Task: estimate the DFT (PBE) result for BAs2O4F (space group P1).
Answer: formation energy -1.70 eV/atom

Q: What does r²SCAN+rVV10 give for InAgLa<sub>2</sub>Se<sub>3</sub>S<sub>2</sub> (space group #36)?
A: The formation energy is -1.55 eV/atom.

Q: What does r2SCAN meta-GGA give for Zr<sub>2</sub>LiSb<sub>3</sub> (space group #115)?
A: The formation energy is -0.63 eV/atom.

Q: What does DFT (PBE) give for HgAgSI (space group #51)?
A: The formation energy is -0.23 eV/atom.

Task: estimate the DFT (PBE) result for YTa2B6 (space group P6/mmm).
Answer: formation energy -0.72 eV/atom

Task: estimate the r2SCAN meta-GGA result for FeMn<sub>4</sub>Ge (space group #141).
Answer: formation energy -0.08 eV/atom

Q: What does r²SCAN+U give for MgCrF6 (space group R-3)?
A: The formation energy is -3.11 eV/atom.

Q: What does r2SCAN meta-GGA give for CsHClF (space group #46)?
A: The formation energy is -1.98 eV/atom.

Task: estimate the r2SCAN meta-GGA result for Na3Mn2NiP3 (space group Cmme).
Answer: formation energy -0.61 eV/atom

Task: estimate the r2SCAN meta-GGA result for PbZnRh (space group #62).
Answer: formation energy -0.19 eV/atom

Task: estimate the r²SCAN+U result for VP<sub>2</sub>O<sub>6</sub> (space group #122).
Answer: formation energy -2.28 eV/atom

Q: What does HSE06 hybrid DFT give for ZnNaP (space group #194)?
A: The formation energy is -0.50 eV/atom.

Q: What does r²SCAN+rVV10 give for Rh<sub>2</sub>PtMnSe<sub>6</sub> (space group #148)?
A: The formation energy is -0.55 eV/atom.

Task: estimate the DFT (PBE) result for C15 Laves phase Ir<sub>2</sub>Ce.
Answer: formation energy -0.77 eV/atom

Q: What does r2SCAN meta-GGA give for ThCdF<sub>6</sub> (space group #65)?
A: The formation energy is -3.70 eV/atom.

Q: What does r²SCAN+rVV10 give for EuHI (space group P4/nmm)?
A: The formation energy is -1.35 eV/atom.